Computed values

According to PET-OMat-S (machine-learned potential), Bi2Te3 (Fdd2) (+2% biaxial strain in the (100) plane) (remark: doubtful: it relaxed to a cell whose proportions differ from the given one's by over 8%) has an energy relative to the unstrained structure of 2.195 meV atom⁻¹ and an average in-plane stress (tensile positive) of 0.432 GPa.